First-principles data

formation of [Sb(C₂O₄)(OH)₄]⁻ and 2 H₂O from [Sb(OH)₆]⁻ and C₂H₂O₄ in water, ligand, in any protonation state: oxalate
functional: r2SCAN-D4/SMD//B3LYP-D4 with no outer waters
remark: not checked against measurements, and ωB97M-V/SMD's mean absolute error on binding constants is 9.3 log units
log K at 25 °C: 11.3

adsorbed atomic H on Al/Sc-terminated, (111)-oriented Al₃Sc predosed with I to a coverage of 5.2 × 10¹⁴ atoms/cm², 1.16 nm² of surface per periodic cell
functional: optB88-vdW//rev-vdW-DF2
remark: the same calculation in rev-vdW-DF2 missed its lab check on clean surfaces
ΔEf (vs. H₂(g)): -0.32 eV
E_ads − E_ads(clean surface), positive if weaker: 0.11 eV

the reaction RhCp(CO)2* → RhCp(CO)* + CO* on Rh(111)
functional: harmonic transition-state theory on RPBE//rev-vdW-DF2
remark: an adsorbate's ring lies on the surface, and has nearly left its metal; it probably has a faster way to split
log10 of the reverse rate coefficient in s⁻¹ per surface site at 300 °C, for unit coverages of the reacting species: 12.4

h-boron nitride (space group P6₃/mmc), vacancy–silicon defect pair (V_B–Si_B), at the measured lattice, charge -3, spin 1/2, about C1 symmetry, nucleus: N with 3 B at 1.44 to 1.47 Å, 3.27 Å from the atom with the most spin
functional: PBEsol on HSE06 geometries
isotropic ¹⁴N hfcc: 5.74 MHz
nitrogen-14 anisotropic hyperfine parameter (A∥ − a)/2: 1.18 MHz
¹⁴N quadrupole coupling constant e²qQ/h: -0.14 MHz
site spin magnetisation (Voronoi-cell integration): 0.031 electrons

gas-phase protolysis Ta((CH3)3CN)(N(CH3)2)3 + CH3OH → Ta((CH3)3CN)(N(CH3)2)2(CH3O) + HN(CH3)2
functional: transition-state theory with Eckart tunneling on ωB97M-V//ωB97X-D3(BJ)
remark: this method missed its lab check on rates; overstated, as the saddle lies below the reactants
high-pressure-limit log₁₀(reaction efficiency per collision) at 100 °C: -2.9
high-pressure-limit log₁₀(reaction efficiency per collision) at 200 °C: -3.5
high-pressure-limit log₁₀(reaction efficiency per collision) at 300 °C: -3.8
high-pressure-limit log₁₀(reaction efficiency per collision) at 400 °C: -4.1

gas-phase protolysis Sc(Me-amd)Cp2 + CH3OH → Sc(Me-amd)(CH3O)Cp + CpH, Me-amd: N,N'-dimethylacetamidinate
functional: ωB97X-D3(BJ)
R_Sc–C (reacting bond in reactant 1): 2.47 angstrom
Mayer bond order in reactant 1 of the Sc–C bond involved in the reaction: 1.74
q_Hirshfeld(Sc) in the first reactant: 0.42 e
length of the reacting H–O bond in the second reactant: 0.96 angstrom
BO_Mayer(H–O) of the reacting bond in reactant 2: 0.98

CH₄* → CH₃* + H* on Al-terminated Al₃Ta(110) with 8.6 CH₃ nm⁻² preadsorbed, 1.4 nm² of surface per periodic cell
functional: harmonic transition-state theory on RPBE//rev-vdW-DF2
remark: the layer has a lower arrangement that the search missed; the layer rearranges into a higher form than its reference, and a lower one may exist
log₁₀ of the forward rate constant kf (s⁻¹) at 200 °C: -23.5
log₁₀ of the forward rate constant kf (s⁻¹) at 300 °C: -17.7
log₁₀ of the forward rate constant kf (s⁻¹) at 400 °C: -13.7
log10 γ (reaction probability per gas-phase collision with the surface, no blocking by the layer, 300 °C): -30.9

six-coordinate site of α-AlF₃(01-12), ligand transfer F* + B(CH3)3 → CH3* + BF(CH3)2, which hands CH3 to a top Al atom (originally bonded to 6 F), simulation cell with a 1.92 nm² cross-section parallel to the surface
functional: rev-vdW-DF2//r2SCAN+rVV10
remark: not checked against measurements
adsorption energy before reaction (negative if bound): -0.55 eV
ΔE_rxn (separated reactants → separated products): 0.43 eV
energy of the adsorbed product state with respect to the separated reactants: -0.67 eV
desorption energy (E_des) of the gas-phase product: 1.10 eV

clean C54 TiSi₂(001) surface, Si atom (in C2H6ClSi; bonded to 2 C and Cl, and to Si of the surface) of reacted SiMe2Cl2 (split into C2H6ClSi (on Si and Ti) and Cl (on Ti)), at a coverage of 0.64/nm²
functional: PBEsol ΔSCF on r2SCAN+rVV10 geometries
remark: not checked against measurements; the thin slab distorts; the surface is metastable, as it has a lower form; other products may be lower
core-level Si 2p3/2 binding-energy shift (relative to Si bonded to 2 C and 2 Cl in gaseous SiMe2Cl2, after adding the adsorbate-free surface's work function): -3.26 eV

aluminum nitride, sulfur substituting for nitrogen (S_N), charge 0, spin 1/2, about Cs symmetry, nucleus: N with 4 Al at 1.86 to 1.90 Å, 1.88 Å from the atom with the most spin, mean of 2 alike
functional: HSE06
¹⁴N principal hyperfine coupling constant (smallest in magnitude): 34.5 MHz
principal component of A(¹⁴N) with the second-largest magnitude: 34.8 MHz
largest-magnitude principal component of the nitrogen-14 hyperfine interaction: 41.2 MHz
core contribution to A_iso(¹⁴N): -1.40 MHz

TaN (space group P-62m), Os on Ta's site, the lowest of the inequivalent sites, rich limits set by the pure elements or spontaneous vacancies, ignoring other compounds
functional: PBEsol on r2SCAN geometries
remark: not checked against measurements; may not be converged with the cell's size
defect formation energy of dissolved Os, Ta-rich chemical potentials, bulk Os reference: 4.05 eV
defect formation energy of dissolved Os, N-rich chemical potentials, bulk Os reference: 1.36 eV

a shorted capacitor of polar (Pca21) Hf0.5Zr0.5O2 (001) between Ti-ended TiN(111) electrodes, 8 cation planes thick, ordered alloy, rock-salt TiN strained to fit the film, abrupt single-domain model, polarization counted from cubic fluorite, with La in place of all the outermost cations and 1/2 O removed for each outermost cation at its top interface
functional: PBEsol on r2SCAN+rVV10 geometries
remark: not checked against measurements
energy difference between the two polarisation directions (upward minus downward): -0.24 J/m2

hydroxylated wurtzite ZnO(0001), with 5.6 bridging OH per nm², C atom (in C2H6InO; bonded to 3 H and C) of the adsorbed product of the step O-InEt2* + H2O → O-InEt(OH)* + C2H6 (earlier: InEt3 binds at O-H and loses Et as C2H6), coverage 0.92 per nm²
functional: r2SCAN ΔSCF on r2SCAN+rVV10 geometries
remark: not checked against measurements; the slab has an unscreened polarization field; the product may have lower forms
core-level C 1s binding-energy shift (relative to C bonded to 3 H and C in gaseous InEt3): -1.51 eV
initial-state part of the C 1s shift (relative to C bonded to 3 H and C in gaseous InEt3): -0.64 eV
final-state (screening) part of the C 1s shift (relative to C bonded to 3 H and C in gaseous InEt3): -0.87 eV

amorphous oxide of In and Zn in the atomic ratio 1:1, Zn atom (bonded to 4 O; 2.85 Å from the defect) at interstitial H (charge -1; as a hydroxyl; nearest metals In at 2.2 Å, Zn at 2.3 Å, Zn at 2.3 Å, Zn at 2.5 Å and Zn at 2.8 Å)
functional: LAK on r2SCAN geometries
remark: such values missed their lab check; a learned potential made the glass; it may ionize in a larger cell; metals trap two of the electrons, and in HSE06 such forms are almost never as stable as charge +1
⁶⁷Zn quadrupolar coupling constant C_Q: 21.6 MHz

amorphous SiO_x (x = 1.5) in a supercell of composition Si₄₄O₆₆, reaction Si-O + NH3 → Si-NH2 + H-O of one molecule with one Si-O bond, one Si–O–Si linkage of 157° picked for low TS energy, reacting bond 1.63 Å, with 3 O and 1 Si on the attacked Si and 2 Si on the leaving O
functional: rev-vdW-DF2 on r2SCAN+rVV10 geometries
remark: barely checked against measurements; the glass is a bond-switching model; probably about 0.2 eV too low, to judge by coupled cluster on molecules; the highest of 2 saddles; a higher saddle may lie on the way
barrier height ΔE‡ relative to the infinitely separated molecule and glass: 0.84 eV
barrier height from the molecule's lowest-energy configuration adjacent to the bond: 1.11 eV

amorphous oxide of Ga and Zn in the atomic ratio 2:1, O atom (of those within 4 Å) whose 1s level changes most at an O vacancy (charge +2)
functional: r2SCAN ΔSCF
remark: not checked against measurements; a learned potential made the glass; some sites include a lasting rearrangement of the glass
O 1s binding energy shift scatter (1σ, 34 sites): 0.49 eV

product complex of the gas-phase protolysis Hf(N(CH₃)₂)4 + CH₃OH → Hf(N(CH₃)₂)3(CH₃O) + HN(CH₃)₂, spin multiplicity 1
functional: ωB97X-D3(BJ)
r(H–N) for the bond made in the reaction: 1.02 angstrom
Mayer bond index of the H-N bond that the reaction creates: 0.95

clean rutile SnO₂ (110) surface, ordered monolayer of the amine C12H27N (R-NH2 → RNH2*, R = dodecyl), molecular coverage 2.33 nm⁻², 1 per periodic cell
functional: BEEF-vdW on rev-vdW-DF2 geometries
remark: not checked against measurements; sensitive to the slab's thickness
SAM formation energy per molecule vs the unfunctionalized surface and gas-phase precursor (negative if exothermic): -2.30 eV

bare Ta(110) surface, ordered monolayer of the sulfonic acid C4H10O3S (R-SO3H → RSO3* + ½ H2, R = butyl), molecular coverage 3.72 nm⁻², 2 per periodic cell
functional: rev-vdW-DF2
tail gauche bond count: 0 per cell
mean number of adsorbate–substrate bonds: 3 per molecule
average O–Ta bond length (molecule–surface): 2.26 angstrom

amorphous oxide of Ga and Zn in the atomic ratio 1:2, Zn atom (bonded to 4 O; 3.96 Å from the defect) at an O vacancy (charge +2; the missing O was bonded to 1 Ga and 3 Zn; nearest metals Ga at 2.1 Å, Zn at 2.3 Å, Zn at 2.4 Å, Zn at 2.5 Å and Zn at 3.2 Å)
functional: r2SCAN
remark: not checked against measurements; a learned potential made the glass; without the cell's charged background, about 0.2 eV higher per unit of positive charge; with the core hole its sign may differ
Zn 1s binding energy shift in the initial-state approximation, relative to the Zn mean in the pristine film: 0.41 eV
initial-state chemical shift of the Zn 1s XPS binding energy from the same atom's defect-free value: 0.56 eV

theta-aluminum oxide, hydrogen–silicon defect pair (Hᵢ–Si_Al), charge 0, C1 symmetry, local vibrational mode: the highest of 3, mainly a stretch of Si-H
functional: r2SCAN
mode kinetic energy fraction on the defect H: 0.98

amorphous oxide of In and Zn in the atomic ratio 1:2, In atom (with a share of the trapped electrons; neighbours O at 2.08, 2.19 and 2.26 Å; nearest metal Zn at 2.62 Å; 3.16 Å from the defect) at interstitial H (charge -1; as a hydroxyl; nearest metals Zn at 2.4 Å, Zn at 2.5 Å, Zn at 2.5 Å, Zn at 2.5 Å and In at 3.1 Å)
functional: LAK ΔSCF on r2SCAN geometries
remark: not checked against measurements; a learned potential made the glass; it may ionize in a larger cell; metals trap two of the electrons, and in HSE06 such forms are almost never as stable as charge +1; includes a lasting rearrangement of the glass; without the cell's charged background, about 0.2 eV higher per unit of positive charge
In 3d core-level binding energy shift relative to the In average in the defect-free film: -0.53 eV

CH₃Cl_ads → CH₃_ads + Cl_ads on aluminum-terminated NiAl(100)
functional: rev-vdW-DF2
C-Cl separation at the saddle point for the dissociating bond: 2.32 angstrom
absolute value of the transition-state imaginary frequency, frozen slab: 280 1/cm
q_Bader(ads) at the TS: -0.59 e
ZPE correction to Ea,fwd: -0.10 eV

silicon, sodium–platinum defect pair (Naᵢ–Pt_Si), charge 0, spin 1/2, about C1 symmetry, nucleus: Na with 9 Si at 2.51 to 2.83 Å and 1 Pt at 2.67 Å, part of the defect, 2.67 Å from the atom with the most spin
functional: HSE06
remark: the ground state is unsure
²³Na quadrupolar coupling constant CQ: -0.76 MHz
electric field gradient asymmetry parameter: 0.79
site spin magnetisation (Voronoi-cell integration): 0.008 electrons